In₂Ca₂SrGe (space group Cmcm, No. 63), r2SCAN-relaxed structure, a < b < c; r2SCAN + Boltzmann transport with a constant mean free path (remark: this method missed its lab check; so anisotropic that a polycrystal's value can lie far from the mean); apparent carrier density from the size of the mean Hall coefficient at 295 K 0.442 ×10²² cm⁻³; Hall mobility at 295 K per nm of mean free path 4.16 cm²/(V s)
clean tungsten (110) surface, reaction [C7H5O]* + Hf(NMe2)4 → NMe2* + [C7H5O]Hf(NMe2)3* (Hf(NMe2)4 = tetrakis(dimethylamido)hafnium) at a full inhibitor layer of benzaldehyde (bound by benzaldehyde → C7H5O* + ½ H2; 2.0 per nm²), lateral cell area 1.48 nm², under 10 Pa of gas; transition-state theory on r2SCAN+rVV10 (remark: not checked against measurements; an unconfirmed saddle; the product can fall back, so it assumes a further step that takes 1 s; with estimated vibrations); log10 of the net rate per site in s⁻¹, ignoring competing reactions (150 °C) -5.1; log10 of the net rate per site in s⁻¹, ignoring competing reactions (250 °C) -7.7; log10 of the net rate per site in s⁻¹, ignoring competing reactions (350 °C) -9.6
amorphous InGaZnO4, O atom (bonded to 1 In, 1 Ga and 1 Zn; 2.97 Å from the defect) at an O vacancy holding one H (charge -1; as H on metal; the missing O was bonded to 2 Ga and 2 Zn; nearest metals Zn at 2.0 Å, Ga at 2.0 Å, Zn at 2.0 Å, Ga at 2.4 Å and Zn at 3.3 Å); DFT-r2SCAN (remark: such values missed their lab check; a learned potential made the glass; metals trap two of the electrons, and in HSE06 such forms are almost never as stable as charge +1); quadrupole coupling C_Q of ¹⁷O 4.87 MHz; field-gradient asymmetry η 0.39
O-precovered Mo(110) (10.7 O per nm²) with adsorbed NO, surface cell area 1.12 nm²; rev-vdW-DF2 (remark: the layer rearranges into a higher form than its reference, and a lower one may exist; the layer has a lower arrangement that the search missed); net Bader charge on the adsorbate -1.35 e; work function change on adsorption 0.33 eV; highest harmonic wavenumber of the adsorbate 894 cm-1